First-principles data

Task: estimate the DD-r2SCAN result for a substitutional Hf impurity at the Ga site (Hf_{Ga}) in zinc-blende gallium monoarsenide (F-43m) (net spin moment: 0 μB for charge +1, 1 μB for charge 0).
Answer: mass-weighted displacement ΔQ between the charge states (+1/0) 1.23 amu^½ Å and largest displacement of an atom between the charge states (+1/0) 0.03 Å

Q: What does HSE06 on r2SCAN geometries give for an O atom (bonded to 2 In and 1 Ga at 1.82 to 2.16 Å) (the lower in coupling of 2 such) in a-InGaZnO4 (cooling rate 3 K/ps) (no defects, quench #2) (remark: such values missed their lab check; a learned potential made the glass)?
A: The quadrupole coupling C_Q of ¹⁷O is 4.54 MHz.

Q: What does HSE06 give for a substitutional Ge impurity at the N site (Ge_{N}) in wurtzite aluminium nitride (charge +1, spin 1, about Cs symmetry, nucleus: N with 4 Al at 1.88 to 1.91 Å, 3.24 Å from the atom with the most spin)?
A: The principal ¹⁴N hyperfine value (smallest in size) is 3.16 MHz, the principal ¹⁴N hyperfine value (middle in size) is 3.19 MHz, the principal ¹⁴N hyperfine value (largest in size) is 6.97 MHz and the core-polarization part of the isotropic ¹⁴N hyperfine coupling is -1.15 MHz.

Q: What does RPBE at r2SCAN's lattice give for a substitutional Mg impurity at the Si site neighboring a substitutional Al impurity at the Si site (Mg_{Si}–Al_{Si}) in α-quartz silicon(IV) oxide (C1 geometry, q = -1)?
A: The mean distance from Al to 3 O neighbours (for the defect's Al) is 1.726 Å and the bond length O-O (at the defect) is 1.536 Å.

Q: What does r2SCAN on r2SCAN+rVV10 geometries give for adsorbed atomic S on bare Si(100), with buckled dimers (p(2×2)) (coverage 0.85 per nm²)?
A: The shift of the vacuum level by the adsorbate (relative to the adsorbate-free surface) is 0.05 eV.

Task: estimate the r2SCAN + Kubo-Greenwood on PBEsol geometries result for randomly placed H atoms on C sites in WC (P-6m2) (2.9 per 100 lattice sites, or 6% of the C sites, atoms at rest, averaged over directions) (remark: not checked against measurements; the extrapolation to zero broadening is over 20% unsure).
Answer: residual resistivity 65.8 μΩ cm and residual resistivity per defect concentration 22 μΩ cm per % of sites

Task: estimate the ωB97X-D3(BJ) result for gaseous C6H5Br⁻ (doublet, anion of: bromobenzene).
Answer: Hirshfeld charge on the Br atom -0.66 e, Hirshfeld charge on the C atom that bears no H -0.10 e, least positive Hirshfeld charge on one CH group -0.06 e, most positive Hirshfeld charge on one CH group -0.04 e, Hirshfeld spin population on the Br atom 0.26 and Hirshfeld spin population on the C atom that bears no H 0.60

Q: What does PBE0-D3(BJ) give for gaseous AlF2?
A: The Al-F distance (centre to ligand) is 1.647 Å, the intrinsic atomic orbital charge on the central Al is 1.21 e and the Bader charge on the central Al is 1.78 e.

Q: What does r2SCAN-D4//ωB97X-D3(BJ) give for the gas-phase ion-pair formation e⁻ + ZnEt(SiMe3) → ZnEt⁻ + SiMe3⁺ + e⁻ (remark: not checked against measurements)?
A: The thermochemical threshold energy at 0 K is 8.25 eV.

Q: What does RPBE give for a Ni substitutional (Ni_{Ru}) in hexagonal close-packed elemental ruthenium (remark: the same calculation in PBEsol missed its lab check)?
A: The isotropic principal value of the elastic dipole (positive if it expands the crystal) is -4.1 eV.

Q: What does r2SCAN+rVV10 give for a C atom (in C9H24HfN3; bonded to 3 H and C; one of 3 alike) of the adsorbed product of the step O-H* + Hf(NEtMe)4 → O-Hf(NEtMe)3* + HNEtMe on hydroxylated β-Ga2O3(010), with 5.8 terminal OH and 5.8 bridging OH per nm² (coverage 0.73 per nm²) (remark: the product may have lower forms)?
A: The bond length C-H is 1.09 Å, the bond length C-C is 1.53 Å and the height above the adsorbate-free surface's top heavy atom is 2.3 Å.

Q: What does scalar-relativistic r2SCAN give for the rhodium–cesium neutral-atom pair in isolation (lowest state found, E_int/V_nn, with V_nn the nuclear repulsion energy) (remark: not checked against measurements)?
A: The screening function (0.8 Å apart) is 0.0153, the screening function (0.9 Å apart) is 0.0109, the screening function (1 Å apart) is 0.00766, the screening function (1.1 Å apart) is 0.00529, the screening function (1.2 Å apart) is 0.00361 and the screening function (1.3 Å apart) is 0.00245.

Task: estimate the rev-vdW-DF2 result for an ordered monolayer of the thiol C2H6S (R-SH → RS* + ½ H2, R = ethyl) on bare Mo(110) substrate (molecular coverage 4.09 nm⁻², 2 per periodic cell) (remark: not checked against measurements).
Answer: reaction energy per molecule (from the uncoated surface and the gas, negative if favourable) -2.59 eV, reaction energy per area (from the uncoated surface and the gas, negative if favourable) -10.6 eV/nm² and work function of the uncoated surface 4.85 eV

Task: estimate the dielectric-dependent range-separated hybrid r2SCAN result for an adjacent top–bottom S vacancy pair in free-standing monolayer 1T-ZrS2 (remark: a further charge may be stable).
Answer: most stable charge with Fermi level in mid gap 2 e, highest stable charge 2 e and lowest stable charge 0.00 e

Q: What does PBEsol give for a single silicon atom adsorbed on the Pd/Si-terminated (10-10) face of Pd2Si in the Fe2P structure (most stable termination, unreconstructed) (remark: the same calculation in r2SCAN missed its lab check on pure metals' adatoms; the crystal distorts easily, so it may depend on the cell)?
A: The migration barrier (along [001]) is 0.84 eV, the activation energy of diffusion, formation plus migration (along [001], stoichiometric crystal at 300 °C) is 1.64 eV, the migration barrier counted from the lowest metastable state on its path (along [001]) is 0.60 eV, the migration barrier (across [001]) is 0.88 eV and the activation energy of diffusion, formation plus migration (across [001], stoichiometric crystal at 300 °C) is 1.67 eV.

Task: estimate the B2GP-PLYP-D3(BJ)//ωB97X-D3(BJ) result for the gas-phase dissociative ionization e⁻ + Ti(allyl)Cl3 → Ti(allyl)Cl2⁺ + Cl + 2 e⁻ (remark: not checked against measurements).
Answer: thermochemical threshold energy at 0 K 11.14 eV

Q: What does ωB97X-D3(BJ) give for gaseous FeBr2⁻ (quartet, anion of: iron dibromide)?
A: The Hirshfeld charge on the Fe atom is -0.12 e, the Hirshfeld charge on each Br atom is -0.44 e, the Hirshfeld spin population on the Fe atom is 2.89 and the Hirshfeld spin population on each Br atom is 0.06.

Q: What does ωB97M-V//PBE0-D3(BJ) give for the gas-phase reaction AlH(CH3)I → AlI + CH4 (remark: not checked against measurements)?
A: The reaction enthalpy at 298 K is 52.8 kJ/mol.

Task: estimate the PBEsol result for a 180° wall with an (110) wall plane in the polar o-phase (Pca2_1) of Hf0.5Zr0.5O2 (with the tetragonal pattern reversed and the polar layers shifted by half a cell, cations ordered in planes that alternate along c) (remark: not checked against measurements).
Answer: wall energy 711.6 mJ/m², barrier for the whole wall to move one step (with oxygen staying in its cation tetrahedron) 143.5 mJ/m² and change in polarization across the wall (with oxygen staying in its cation tetrahedron) 108.8 μC/cm²

Task: estimate the r2SCAN result for an O atom (bonded to 3 In and 1 Zn; 3.63 Å from the defect) at an O vacancy (charge +2; the missing O was bonded to 1 In and 3 Zn; nearest metals Zn at 2.2 Å, In at 2.3 Å, Zn at 2.5 Å, Zn at 2.5 Å and Zn at 3.4 Å) in amorphous indium gallium zinc oxide with an atomic ratio of In:Ga:Zn = 3:1:2 (remark: not checked against measurements; a learned potential made the glass; without the cell's charged background, about 0.2 eV higher per unit of positive charge; with the core hole its sign may differ).
Answer: initial-state O 1s binding-energy shift (relative to its element's mean in the defect-free film) 0.33 eV and initial-state O 1s binding-energy shift (relative to the same atom without the defect) 0.22 eV

Q: What does HSE06 (relaxed in HSE06) give for interstitial H in non-crystalline Ga-Zn oxide of metal ratio Ga:Zn = 2:1 (model 5 (168 atoms/cell)) (remark: a learned potential made the glass; the activation energy is too high, to judge by measurements)?
A: The long-range migration barrier from the deepest site (charge +1) is 1.13 eV.

Q: What does optB88-vdW//r2SCAN+rVV10 give for the reaction N-H* + Si2H6 → N-SiH3* + SiH4 on amorphous Si2N2O slab bearing NH2 (1.7 nm⁻²), OH (3.4 nm⁻²) and NH (3.4 nm⁻²) (supercell area of 1.18 nm²) (remark: r2SCAN+rVV10 missed its lab check on barriers; its edge-sharing tetrahedra may be unusually reactive; one patch of a glass that a learned potential made; the slab has a lower form)?
A: The activation barrier (from the adsorbed state) is 1.73 eV and the transition-state energy (relative to the separated reactants) is 1.16 eV.

Task: estimate the r2SCAN + T-matrix and Boltzmann transport result for a substitutional As impurity at the O site (As_{O}) in zincite (zinc monoxide) ([defect] = 1×10²⁰ cm⁻³, q = -1, ignoring scattering from mobile carriers) (remark: this method missed its lab check on dopants that give free carriers; the defect's scattering is probably a little low; the longest shear waves are probably too slow).
Answer: mean phonon-defect scattering rate from the force-constant change alone (0.5 THz) 0.054 ns⁻¹ and mean phonon-defect scattering rate from the force-constant change alone (1 THz) 0.94 ns⁻¹

Q: What does HSE06 (relaxed in HSE06) give for fluorine substituting for oxygen in amorphous indium zinc oxide with In:Zn = 1:3 (site: O, original neighbors: Zn 1.93 Å, Zn 1.96 Å, In 2.17 Å, Zn 2.19 Å) (remark: a learned potential made the glass; not checked against measurements; one site in one model)?
A: The reaction energy of filling the O vacancy (negative if favourable) (from ½F2, charge 0 when empty and +1 when filled, Fermi level at the conduction band minimum) is -4.96 eV and the reaction energy of filling the O vacancy (negative if favourable) (from ½F2, charge +2 when empty and +1 when filled, Fermi level at the conduction band minimum) is -4.28 eV.